Simulation summary

DFT-PBEsol run on C4Hf3Ti2W3 (P3m1, trigonal), neutral C_i center, 48-atom cell, μ_i = μ_i(pure element) finished: formation energy = -2.41 eV
hybrid DFT (HSE06) run on CaClO, neutral V_Cl center in a sheet, 24-atom cell, μ_i = μ_i(pure element) finished: formation energy = 2.68 eV
hybrid DFT (HSE06) run on Ag5Sr (F-43m, cubic), neutral V_Ag center (16-fold site), supercell size: 24 atoms, chemical potential limit: Ag-rich (remark: doubtful: it includes the strain energy of another functional's geometry) finished: formation energy = 0.64 eV
DFT (r2SCAN) run on HfSbSc (P4/nmm, tetragonal), neutral Ar_i center, 24-atom cell, μ_i = μ_i(pure element) finished: formation energy = 5.37 eV
DFT-PBEsol run on Ba4SrSn3O12 (Im-3m), neutral O vacancy (next to 1 Sn), 40-atom cell, from the pure elements finished: formation energy = -0.22 eV
DFT-PBEsol run on Ca9In4N (P-1, triclinic), neutral Ca_i center, 28-atom cell, μ_i = μ_i(pure element) finished: formation energy = 1.16 eV
hybrid DFT (HSE06) run on Al11CaRh (P-1, triclinic), neutral C_i center, 26-atom cell, μ_i = μ_i(pure element) (remark: doubtful: it includes the strain energy of another functional's geometry) finished: formation energy = 0.33 eV
DFT-PBEsol run on As6BGaIn4 (P1, triclinic), neutral Ga_In center (site 4 of 4), 36-atom cell, μ_i = μ_i(pure element) finished: formation energy = -0.37 eV
hybrid DFT (HSE06) run on Hf3GaN (Cmcm), neutral Hf interstitial, 30-atom cell, from the pure elements (remark: doubtful: it includes the strain energy of another functional's geometry) finished: formation energy = 7.04 eV
DFT (r2SCAN) run on TaTiMo2Al12 (I4/mmm), neutral Mo vacancy, 32-atom cell, from the pure elements finished: formation energy = 1.72 eV
DFT-PBEsol run on OSb2Sr2Zn2 (P63/mmc, hexagonal), neutral Sr_i center, 42-atom cell, μ_i = μ_i(pure element) (remark: doubtful) finished: formation energy = 1.61 eV
r²SCAN+SOC run on GaMgPt5 (P4/mmm, tetragonal), neutral B_i center, 28-atom cell, μ_i = μ_i(pure element) finished: formation energy = -0.65 eV
hybrid DFT (HSE06) run on CdPbSe4Sn2 (Pmmm, orthorhombic), neutral Pb_Se center (next to 2 Cd and 4 Sn), 32-atom cell, μ_i = μ_i(pure element) (remark: doubtful: it includes the strain energy of another functional's geometry) finished: formation energy = 2.30 eV
DFT (r2SCAN) run on MnSc2Si2Ti (P-4m2, tetragonal), neutral Mn_i center, 24-atom cell, μ_i = μ_i(pure element) (remark: doubtful) finished: formation energy = 2.07 eV
BEEF-vdW run on Co2CrZn2 (I4/mmm, tetragonal), neutral Cr_Zn center, 25-atom cell, μ_i = μ_i(pure element) (remark: doubtful: it includes the strain energy of another functional's geometry) finished: formation energy = 0.91 eV
PET-OMat-S (machine-learned potential) run on Mg4La2PtAg (Amm2), neutral La vacancy (next to 3 Ag and 10 Mg), 32-atom cell, from the pure elements finished: formation energy = 1.74 eV